[r²SCAN] SnS2 (Fd-3m): volume = 23.7 Å³/atom
[MACE-MPA-0 (machine-learned potential)] cubic CdNi₄Nd (F4̄3m): volume = 15.2 Å³/atom
[GW (G0W0 from r²SCAN)] trigonal Nb₃Rb₂KO₉ (P3m1): computed band gap = 3.98 eV
[LDA] rhombohedral Zn₂GaGe (R3m): density of states within about 0.2 eV of the Fermi level = 0.352 states/eV per atom, mean Fermi velocity = 11.52 10⁵ m/s
[HSE] tetragonal Zr₂Si₂TeSe (P4mm): lowest optical phonon at the zone centre (negative if imaginary) = 88.42 cm⁻¹
[TM] monoclinic ZnAg₂SiS₂Te₂ (C2): hole mass (harmonic mean over directions) = 0.855 m_e
[r²SCAN] Ca3AgSn2 (P4/mmm): energy of formation = -0.56 eV/atom
[GGA-PBEsol] orthorhombic Al₇Cu (Fmmm), fixed AgAl₇ cell: density of states within about 0.2 eV of the Fermi level = 0.363 states/eV per atom